When interstitial H near the amorphous Al2O3/β-Ga2O3(-201) interface (0.2 Å into the β-Ga2O3 from interface 1, bonded to 1 O at charge +1, bonded to 3 Al at charge -1) is calculated with HSE06 (remark: one site in one model; one charge is only metastable; includes a wider rearrangement of the stack; not converged with the cell's size; this method missed its lab check; includes rebonding), the vertical level above valence band of β-Ga2O3 (charge 0 to +1) is 1.65 eV, the E(q = +1, geometry of q = 0) − E(q = +1, relaxed geometry) is 4.18 eV and the ΔQ between the relaxed geometries of charge states +1 and 0 is 14.6 amu^½ Å.